{"formula": "methyltin bis(dimethylamide) isopropylamide at a temperature of 100 °C", "xc": "B3LYP-D3(BJ) saddle energies with OrbMol vibrations in transition-state theory", "common logarithm of the selectivity for the oxide surface": 8.07}
{"formula": "SiO2 in the laumontite (LAU) framework at 4 bar and 365 K", "case": "Xe, single gas", "xc": "VASP (rev-vdW-DF2)", "barrier for diffusion through the framework [RT]": 9.73, "base-10 logarithm of the Henry's law coefficient in mmol/g/bar": 1.10}
{"formula": "SrBe2Si2O7", "sg": "Pmn21", "xc": "DFT-r2SCAN", "bulk elastic modulus [GPa]": 81}
{"formula": "Ba2ScInO5", "sg": "Ima2", "xc": "DFT (LDA)", "magnetization M [μB/atom]": 0.00}
{"formula": "Nd2BeTiO6", "sg": "R-3", "case": "(0001) facet, terminated at a different atomic plane", "xc": "DFT-r2SCAN", "remark": "may be polar", "surface energy γ [J m⁻²]": 1.56}
{"formula": "HfCl2", "sg": "R-3m", "xc": "HSE06+D3", "computed E_gap [eV]": 1.35}
{"formula": "YOCl", "sg": "R-3m", "xc": "r²SCAN+D4", "magnetization M [μB/atom]": 0.00}
{"formula": "HgBeO2", "sg": "P42/mmc", "xc": "r²SCAN+rVV10", "calculated density [g cm⁻³]": 8.42, "energy relative to competing phases [meV atom⁻¹]": 272, "E_coh [eV/atom]": 4.05}
{"formula": "RbLuSe2", "sg": "P63/mmc", "xc": "DFT-HSE06", "computed E_gap [eV]": 2.83}
{"formula": "C: diamond with 1 B and 1 S added, and 4 C removed, structure e8a68d", "xc": "DFT-r2SCAN", "E_rel (start = 0) [eV]": -0.35}
{"formula": "Σ5(310) Ag bicrystal with Sc at the boundary", "xc": "Our DFT code (PBE)", "work of separation (WoS) [J m⁻²]": 1.59, "energy of segregation of the least tightly bound solute [eV]": -0.456, "dilation perpendicular to the boundary plane [Å]": 1.08}
{"formula": "OsAl", "sg": "P4/nmm", "xc": "DFT-PBE", "average volume per atom [Å³/atom]": 14.2}
{"formula": "YRe2", "sg": "Fd-3m", "xc": "DFT-PBE", "average volume per atom [Å³/atom]": 18.8}
{"formula": "Sb in Cu at 385 °C and −1.5 GPa", "xc": "PBEsol energies in the five-frequency model", "remark": "positive pressure is hydrostatic tension", "activation energy of diffusion of the solute [eV]": 1.81}
{"formula": "MoS2: monolayer MoS2 with 4 O added, structure 7ad97c", "xc": "Our DFT code (PBEsol)", "E_rel (start = 0) [eV]": -5.75}
{"formula": "CsSn2", "sg": "P-3m1", "case": "(0001) surface, another cut", "xc": "DFT-PBE", "surface energy γ [J m⁻²]": 0.32}
{"formula": "GdRu2P2", "sg": "I4/mmm", "case": "(001) facet", "xc": "RPBE", "RPBE adsorption energy of H [eV]": -0.32, "E_ads of CH3 (RPBE) [eV]": 0.52, "DFT-RPBE adsorption energy of atomic hydrogen minus that of CH3 [eV]": -0.84}
{"formula": "Pb3ErRhO6", "sg": "R-3c", "xc": "DFT-r2SCAN", "calculated density [g cm⁻³]": 10.11}
{"formula": "InGa(BO3)2", "sg": "R-3", "case": "(10-14) facet, against: GaAs", "xc": "HSE06, with the vacuum from r²SCAN+rVV10", "ionization energy I from DFT-HSE06 [eV]": 8.92, "EA (HSE06) [eV]": 3.42}
{"formula": "Na2SnP2", "sg": "Pnma", "xc": "DFT-HSE06", "computed minimum direct energy gap [eV]": 0.95}
{"formula": "K4Mo3O10(OH)2", "sg": "P1", "xc": "DFT-r2SCAN", "electronic contribution to the dielectric constant from r2SCAN": 2.63}
{"formula": "GaTi4VO12", "sg": "P1", "xc": "r²SCAN+rVV10", "calculated density [g cm⁻³]": 4.52, "E_coh [eV/atom]": 6.45}
{"formula": "Ac2Ir5B4", "sg": "Fmmm", "case": "(011) facet", "xc": "DFT-PBE", "surface energy γ [J m⁻²]": 1.50}
{"formula": "Pr2YPt2", "sg": "C2/m", "xc": "DFT-r2SCAN", "remark": "4f moments left out", "magnetization M [μB/atom]": 0.09}